Calculated properties

crystal; space group; system; theory; remark; result
the reaction HCOOH* → COOH* + H* on Rh(211) precovered with 5.6 Cl per nm²; -; 1.07 nm² cell; harmonic transition-state theory on RPBE//rev-vdW-DF2; "the barrier may be too high, as the path starts above the reactants' lowest state; the reactant is unbound in this method, so this means little"; "log₁₀ of the forward rate constant k_f (s⁻¹) at 200 °C 4.4; log₁₀ of the forward rate constant k_f (s⁻¹) at 300 °C 5.7; log₁₀ of the forward rate constant k_f (s⁻¹) at 400 °C 6.7"
an O vacancy with added H near the interface of amorphous Al2O3 on bixbyite In2O3(001); -; 0.0 Å into the amorphous Al2O3 from interface 2; DFT-HSE06; "one site in one model; includes a wider rearrangement of the stack; a lower structure may be missing; the passivant doesn't stay bonded at the defect; its depth differs with its charge; not checked against measurements"; E_b vs. free H atom (E_F = E_c of bixbyite In₂O₃, > 0 if bound) 3.24 eV
AlN(10-10), with one F on each top Al and one H on each top N; -; "etch step *Al + *NH2 + HF(g) → *Al-F + NH3(g) (HF turning NH2 into NH3; once the site has reacted with 1 HF), 0.93 nm² cell"; r²SCAN+rVV10; the saddle covers only a later part of the step; "Al-F distance at the transition state (a bond that the reaction forms) 2.86 Å; N-H distance at the transition state (a bond that the reaction forms) 1.42 Å; scissile F–H bond length in the transition structure 1.05 Å; N-Al bond length at the saddle point, shorter of two broken bonds 1.87 Å; N-Al bond length at the saddle point, longer of two broken bonds 3.76 Å"
GaAs; F-43m, #216; Cr_Ga substitutional defect in the Ga core of a pure-edge Lomer dislocation, Burgers vector 1/2⟨110⟩, line along ⟨110⟩, glide plane (001), core structure: 5/7 ring, one defect per 16.0 Å of line; DFT-r2SCAN; the crystal between the cell's cores is strongly sheared; "nearest-neighbour distance of Cr in the bulk, charge state -1 2.46 Å; Löwdin atomic charge on Cr in the bulk (q = -1) 0.86 e; m_Hirshfeld(Cr) in the bulk, q = -1 3.57 Bohr magnetons"
H/Si(110) at a coverage of one H on every top-layer Si atom; -; "etch step (*Si)(*SiH)SiBr2 → the surface without it + SiBr2(g) (SiBr2 leaving; once the site has reacted with 1 HBr), 1.25 nm² slab model"; rev-vdW-DF2//r²SCAN+rVV10; r2SCAN+rVV10 missed its lab check on desorption; "net energy change of the reaction ending in isolated products 0.98 eV; desorption energy of the gas-phase product 0.48 eV"
C; Fd-3m, #227; Cᵢ-Ge_C, lowest-energy configuration for each charge state; DFT-HSE06; the spin is unsure; "(0/-1) charge transition level above the VBM at -1.5% hydrostatic volume change 3.042 eV; (0/-1) charge transition level above the VBM at +1.5% hydrostatic volume change 3.043 eV; E_v-referenced 0/-1 charge-state transition energy at -2% biaxial strain in the (001) plane, most favourable orientation 2.799 eV; E_v-referenced 0/-1 charge-state transition energy at +2% biaxial strain in the (001) plane, most favourable orientation 2.784 eV; (0/-1) charge transition level above the VBM at -1% strain under uniaxial stress along [110], most favorable defect orientation 2.936 eV; (0/-1) charge transition level above the VBM at +1% strain under uniaxial stress along [110], most favorable defect orientation 2.955 eV"
amorphous 1:4:1 indium-gallium-zinc oxide; -; O atom (bonded to 1 In and 2 Ga at 1.85 to 2.19 Å), defect-free, melt-quenched sample 6; r²SCAN with semicore states; "such values missed their lab check; a learned potential made the glass"; ¹⁷O C_Q 5.04 MHz
Pb substituting for Sn in free-standing monolayer 1T-SnSe₂; -; -; dielectric-dependent range-separated hybrid r²SCAN; "the defect holds the carrier little better than the perfect sheet does; such values missed their lab check"; "(2+/1+) double donor level above the valence band 0.35 eV; (2+/1+) double donor level below the conduction band 2.01 eV; ε(+2/+1) vs. vacuum -6.70 eV; (1+/0) donor level above the valence band 0.22 eV; (1+/0) donor level below the conduction band 2.14 eV; ε(+1/0) vs. vacuum -6.83 eV"
4H-SiC; P63mc; Ti on Si's site next to interstitial N, 4H polytype, charge +2, Cs symmetry; PBEsol at r²SCAN's lattice; -; N–C bond length at the defect 1.275 Å
SiF₄ + SiH(CH₃)₃ → SiHF₃ + SiF(CH₃)₃ ligand-exchange transition state in the gas phase; -; S = 0 pathway; ωB97X-D3(BJ); -; "interatomic distance R(Si-F) of the incipient bond 1.97 Å; Mayer bond order between the bond-forming Si and F atoms 0.42"
reaction CuCl* + H* → Cu* + HCl* on Al/Cu-terminated θ-CuAl2(101); -; -; r²SCAN+rVV10//rev-vdW-DF2; "the same calculation in rev-vdW-DF2 missed its lab check; the saddle is only one stage's, and another may be higher; DFT didn't follow the whole path"; activation barrier from reactants adsorbed at infinite separation 1.81 eV
aqueous Si–N cleavage in a silicon nitride cluster model (ring Si(OH)₂NH(SiH₂NH), site Si(OH)₂-NH, etchant HF); -; extra explicit H2O: 3, etchant: 1 mol/L, pathway: direct, no adduct; ωB97M-V/C-PCM//B3LYP-D4; "this method missed its lab check; the change with temperature is unreliable; ωB97M-V's Si-N barriers are far below those from measured etch rates"; common logarithm of the transition-state theory (TST) rate per bond per second in 1 molar etchant at 80 °C 7.5
polar Pca2₁ ZrO₂ with anion-site N at 3.12% and charge-compensating O vacancies at 1.56% of the O sites; -; (001) film at -2% biaxial strain, Zr32O61N2 cell, lowest unconstrained path found for polarization reversal in 32 formula units; DFT (LDA); not checked against measurements; energy barrier to polarisation reversal, ΔE_b 22.1 meV per formula unit
(101) face of α-cristobalite SiO₂ carrying 4.9 NH₂ per nm²; -; "etch step (*O)2Si(OH)2 + H2O(g) + H2O(g) → (*O)Si(OH)3 + *OH + H2O(g) (H2O breaking the Si-O back bond, with a second H2O as the proton's relay; once the site has reacted with 1 H2O), 1.63 nm² slab model"; HSE06-D3(BJ)//r²SCAN+rVV10; the surface is metastable, as it has a lower form; "calculated band gap of the thin slab before the reaction step, including surface states 6.26 eV; vacuum-referenced highest occupied eigenvalue of the slab prior to the step -7.06 eV; LUMO level of the slab before the etch step (E_vac = 0) -0.81 eV; calculated band gap of the thin slab at the transition state, including surface states 5.61 eV; calculated post-step slab gap (thin slab, incl. surface states, free of gaseous products) 5.84 eV; highest occupied eigenvalue of the reacted slab, referenced to the vacuum level, with no gas-phase products present -6.78 eV"
Al; Fm-3m, #225; atomic carbon adsorbed on the (111) surface, unreconstructed, B step (close-packed, triangular microfacet), vicinal (332), terrace width 13.1 Å, 1 C per 8.5 Å of step, C at the step bonded to 1 terrace, 1 step-edge and 2 step-foot Al; DFT-PBEsol; converged only to about 0.04 eV; change in work function (Φ − Φ_clean) -0.02 eV
HfSiO₄; I4₁/amd, #141; V_O-La_Hf, charge -2, spin 1/2, about Cs symmetry, nucleus: O with 1 Si at 1.62 Å, 1 Hf at 2.08 Å and 1 La at 2.48 Å, 5.16 Å from the atom with the most spin, mean of 2 alike; DFT-HSE06; -; "Fermi contact hyperfine coupling a_iso of ¹⁷O -9.07 MHz; axial component of the ¹⁷O hyperfine tensor, (A∥ − A_iso)/2 -2.12 MHz; C_Q(¹⁷O) -3.97 MHz; η_EFG 0.08; Voronoi spin population of the atom 0.027 electrons; local s-channel spin population (PAW-sphere projection) 0.001 electrons"
thermal ALD of NiAl on Al-terminated NiAl(100) from Ni(CH2CHCH2)Cp, then Al(CH3CH(CH2)CH3)3; -; doses: 10 Pa for 2 s then 100 Pa for 10 s, with 5 s purges; a mean-field microkinetic model on r²SCAN+rVV10//rev-vdW-DF2 (worse than guessing on published processes); "this model missed its lab check; growth from the precursor alone may be false; the precursor already loosens a ligand as it lands; the model has no sink for the precursor's carbon, so any that stays limits growth; no growth of NiAl, with solid C favoured; that may be false, as this functional puts deposition too far uphill; the co-reactant alone keeps depositing its own metal"; "net Al loading per cycle at T = 100 °C 0.00 atoms/nm²; net Ni loading per cycle at T = 100 °C 0.00 atoms/nm²; net Al loading per cycle at T = 300 °C 0.071 atoms/nm²; net Ni loading per cycle at T = 300 °C 0.050 atoms/nm²"
CHCCHCHC* dissociation into CHCHC* and CHC* on Ir(100); -; -; rev-vdW-DF2; -; "C–C distance at the transition state (breaking bond) 2.16 Å; abs(ν_imag) at the TS, rigid slab 323 1/cm; net charge on the adsorbate at the saddle point (Bader partitioning) -0.71 e; zero-point energy contribution to the forward activation barrier -0.11 eV"
reaction Ru(Me-amd)2(CO)2* → Ru(Me-amd)2(CO)* + CO* on Ru(0001) precovered with 12.6 Si per nm²; -; 1.59 nm² cell, Me-amd: N,N'-dimethylacetamidinate; RPBE//rev-vdW-DF2; "the layer has a lower arrangement that the search missed; the surface itself rearranges; the layer rearranges into a lower form than its reference; the search may have missed a lower arrangement of the layer; the clean surface was searched harder than the layer; DFT didn't follow the whole path; it binds differently on the clean surface"; transition-state destabilisation relative to the clean surface, both energies referenced to the gas (positive = less stable) 2.48 eV
amorphous 1:1:4 indium-gallium-zinc oxide; -; "O atom (bonded to 2 In and 2 Zn; 3.05 Å from the defect) (the higher in coupling of 2 such) at an O vacancy holding one H (charge -1; as H on metal; the missing O was bonded to 1 In, 1 Ga and 2 Zn; nearest metals Ga at 1.9 Å, Zn at 2.1 Å, In at 2.4 Å, Zn at 2.6 Å and In at 3.3 Å)"; HSE06 on r²SCAN geometries; "such values missed their lab check; a learned potential made the glass; it may ionize in a larger cell; metals trap two of the electrons, and in HSE06 such forms are almost never as stable as charge +1"; ¹⁷O C_Q 2.48 MHz
gaseous GeH3(CF3); -; name: (trifluoromethyl)germane; G0W0@ωB97X-D3(BJ)//ωB97X-D3(BJ); -; "IE of occupied level 1, numbered from the top with degenerate levels merged 12.2 eV; IE of occupied level 2, numbered from the top with degenerate levels merged 13.2 eV; IE of occupied level 3, numbered from the top with degenerate levels merged 15.1 eV; IE of occupied level 4, numbered from the top with degenerate levels merged 15.7 eV; IE of occupied level 5, numbered from the top with degenerate levels merged 16.7 eV; IE of occupied level 6, numbered from the top with degenerate levels merged 18.0 eV"
CH₂OH* scission to CHOH* + H* on Si-terminated ZrSi₂ (021) (axis convention c < a < b); -; -; harmonic transition-state theory on optB88-vdW//rev-vdW-DF2; the same calculation in rev-vdW-DF2 missed its lab check on barriers; "log₁₀ of the forward rate constant k_f (s⁻¹) at 200 °C 1.1; log₁₀ of the forward rate constant k_f (s⁻¹) at 300 °C 3.1; log₁₀ of the forward rate constant k_f (s⁻¹) at 400 °C 4.5; base-10 logarithm of the per-site reverse rate constant in s⁻¹ at 300 °C and unit coverages 6.2"
amorphous phase of Ga₂O₃; -; one Kr atom; r²SCAN+rVV10; "not checked against measurements; a learned potential made the glass; in some cells a lower path may be missing, or the barrier is only a lower bound for its path"; "activation energy for permeation, from the gas phase to the top of the easiest path through the glass (median of 5 cells) 4.70 eV; zero-point-corrected permeation barrier (maximum along the most favorable pathway through the glass, referenced to the isolated gas-phase species, median of 5 simulation cells) 4.72 eV; 5-cell median of the bottleneck energy on the easiest diffusion path through the glass, relative to the most stable site 3.50 eV; ZPE-corrected diffusion barrier (highest point on the lowest-barrier path through the glass, relative to the most stable site, median of 5 cells) 3.50 eV"
non-crystalline HfO₂ on top of a single MoS₂ monolayer; -; "O atom (bonded to 2 Hf at 1.96 to 1.98 Å with an angle of 136°; 3.1 Å from the defect's centre; 2.1 Å into the amorphous HfO2 from the interface) at an O dangling bond (backed by three Hf) (charge -1; 2.0 Å into the amorphous HfO2 from the interface) in a stack"; r²SCAN ΔSCF on HSE06+D3(BJ) geometries; "atoms' shifts narrowly missed their lab check; one small model of the interface"; O 1s chemical shift from the average binding energy in the bulk-like region of the amorphous HfO₂ in the absence of the defect -1.07 eV